Cd3AgCa4 [#166]
functional: DFT-r2SCAN
ε2^inter(3 eV): 6.8
ε2^inter(5 eV): 2.9

C12N2F10 [#15]
functional: DFT-HSE06
theoretical min. direct gap: 2.91 eV
theoretical Eg^SOC: 2.83 eV

Sn2AlGaSr3 [#44]
functional: DFT-r2SCAN
average Bader charge of Sr: 1.35 e
average Bader charge of Ga: -1.17 e
average Bader charge of Al: 0.62 e
average Bader charge of Sn: -1.75 e

ZnHg2PbF8 [#10]
functional: DFT-r2SCAN
distance to the convex hull: 53 meV per atom
atomization energy per atom: 3.07 eV atom⁻¹
calculated density: 7.94 g cm⁻³
formation enthalpy with spin-orbit coupling: -2.003 eV atom⁻¹

Mg4Ni5Sb4 [R3m]
functional: DFT-r2SCAN
Drude plasma energy ħΩ_p: 4.36 eV
Fermi velocity vF (rms): 5.25 ×10⁵ m/s
ρλ: 14.3 ×10⁻¹⁶ Ω m²
min. plasma freq.: 3.29 eV
maximum plasma frequency: 4.81 eV
resistivity × MFP along the best axis: 11.9 ×10⁻¹⁶ Ω m²

AlBaAs2 [#71]
functional: r2SCAN+rVV10
Ba 5d projected DOS at the Fermi level (states/eV per Ba atom): 0.075
Al 3p projected DOS at the Fermi level (states/eV per Al atom): 0.045
As 4s projected DOS at the Fermi level (states/eV per As atom): 0.016
As 4p projected DOS at the Fermi level (states/eV per As atom): 0.41

VNp2Li2S6 [#12]
functional: DFT-r2SCAN
μ_0M_s: 0.45 T

Cs2PtNpO6 [I4/mmm]
functional: DFT-r2SCAN
electron mass m* in the basal (ab) plane: 1.4 m₀
electron effective mass along c: 45 m₀

PdRh4La2Sb3 [#115]
functional: DFT-r2SCAN
ρλ along the worst axis: 52.5 ×10⁻¹⁶ Ω m²

CuAg3F6 [#2]
functional: r2SCAN+U
dNN(Cu–F): 1.88 Å
dNN(Ag–F): 2.09 Å

YCuF5 [C2/c]
functional: r2SCAN shifted to the HSE06 gap
optical absorption edge at 1 μm⁻¹ (direct transitions only): 5.08 eV
theoretical excess of the optical onset over the energy gap: 0.03 eV
optical absorption edge at 10 μm⁻¹ (direct transitions only): 5.84 eV
α_direct at λ = 589 nm: 0.00 per μm
maximum theoretical PV efficiency for a 0.5-micrometer-thick absorber (direct absorption only): 0.0 %

Zr3Cs4Se14 [#15]
functional: r2SCAN+rVV10
hole effective mass mh* at 18° from the (100) normal: 0.66 m₀
hole effective mass mh* at 18° from [001]: 4.3 m₀
mh* (∥ b): 6.0 m₀

Mg4Ir3Zn [I4/mmm]
functional: DFT-r2SCAN
theoretical Eg^SOC: 0.00 eV

antiperovskite SnYb3O [#221]
functional: DFT-r2SCAN
⟨V_Bader⟩(Yb): 17.4 Å3
⟨V_Bader⟩(Sn): 42.7 Å3
⟨V_Bader⟩(O): 12.8 Å3

NaCa5O6 [C2/m]
functional: DFT-r2SCAN
⟨V_Bader⟩(Na): 8.1 Å3
⟨V_Bader⟩(Ca): 11.6 Å3
⟨V_Bader⟩(O): 16.5 Å3

Ba2SiO4 [Pnma]
functional: DFT-r2SCAN
average Bader charge of Ba: 1.61 e
average Bader charge of Si: 3.28 e
average Bader charge of O: -1.63 e

PdNb4 [#12]
functional: DFT-r2SCAN
ρλ along the worst axis: 12.0 ×10⁻¹⁶ Ω m²

SrCu2F8 [C2/m]
functional: r2SCAN+rVV10
volume: 13.7 Å^3/atom

Rh4ZnIn3 [P4/mmm]
functional: DFT-r2SCAN
density of states at the Fermi level: 0.21 per eV per atom

Bi6Al2Ca5 [#55]
functional: r2SCAN+rVV10
bulk modulus: 38 GPa

Os2Mg4LiH13 [#194], Mössbauer hyperfine parameters of 189Os
functional: DFT-r2SCAN
Os isomer shift relative to a ¹⁸⁹Ir source: 0.02 mm/s

ScRh6SiP3 [P-6]
functional: DFT-r2SCAN
E_form: -0.99 eV atom⁻¹

IrPbBr6 [#12]
functional: r2SCAN+rVV10
hyperbolic bandwidth: 0.29 eV
average interband ε₂ between 800 and 2500 nm: 1.4

ordered CaAs0.5P0.5 [#156]
functional: r2SCAN+rVV10
rigidity modulus: 34.8 GPa
modulus of elasticity in tension: 85.5 GPa
Poisson's ratio ν: 0.23
calculated density: 3.10 g cm⁻³
bulk modulus: 52.6 GPa
universal anisotropy index A^U: 0.29